| formula | space group | method | formation energy from the elements [eV atom⁻¹] |
|---|---|---|---|
| ScAuS2 | R-3m | r2SCAN | -1.4 |
| TiGaAl2 | I4/mmm | SCAN | -0.5 |